When tetragonal Hf2Pt12AlGa (I4/mmm, no. 139) is calculated with rev-vdW-DF2 (remark: doubtful: it includes the strain energy of another functional's geometry), the enthalpy of mixing ΔH_mix from the P4/mmm end members HfPt6Ga and HfPt6Al is 0.669 meV per atom.